WNi4Al (F-43m) / PBEsol+DMFT / maximum long-time d-shell magnetic moment in the paramagnetic phase 0.102 μB / highest instantaneous on-site magnetic moment of the d electrons 1.036 μB / mass enhancement m*/m 1.362